first transition state in the aqueous cleavage of the Ge-O bond of Ge(OH)3-OSiH3 (a cluster model of SiGe's oxide) by F⁻, 4 further explicit waters, etchant at 1 mol/L, associative path; at this point: Ge-F forms by ωB97M-V/SMD//B3LYP-D4 → Ge-O Wiberg bond order (bond to the leaving group) 0.68, intrinsic atomic orbital charge on the central Ge 1.74 e, intrinsic atomic orbital charge on the leaving O -1.00 e, Ge-F Wiberg bond order (forming bond) 0.14
fourth intermediate in the aqueous cleavage of the Ge-O bond of Ge(OH)F2-OSiH3 (a cluster model of SiGe's oxide) by water, 3 further explicit waters, in pure water, associative path; at this point: adduct by ωB97M-V/SMD//B3LYP-D4 → Ge-O Wiberg bond order (bond to the leaving group) 0.33, intrinsic atomic orbital charge on the central Ge 1.78 e, intrinsic atomic orbital charge on the leaving O -0.83 e
TS1 for H₃O⁺ acid hydrolysis of the Ge-O bond in Ge(OH)₃-OGe(OH)₃, a GeO₂ cluster model, in water, 4 further explicit waters, etchant at 1 mol/L, associative path; at this point: Ge-O forms by ωB97M-V/SMD//B3LYP-D4 → Ge-O Wiberg bond order (bond to the leaving group) 0.73, intrinsic atomic orbital charge on the central Ge 1.76 e, intrinsic atomic orbital charge on the leaving O -0.93 e, Ge-O Wiberg bond order (forming bond) 0.17
fourth transition structure for aqueous-phase cleavage of Ge-O in Ge(OH)-OGeOH by F⁻ ion, as a cluster model of GeO, 3 further explicit waters, etchant at 1 mol/L, associative path; at this point: Ge-F forms and Ge-O breaks by ωB97M-V/SMD//B3LYP-D4 → Ge-O Wiberg bond order (bond to the leaving group) 0.33, intrinsic atomic orbital charge on the central Ge 0.83 e, intrinsic atomic orbital charge on the leaving O -0.77 e, Ge-F Wiberg bond order (forming bond) 0.10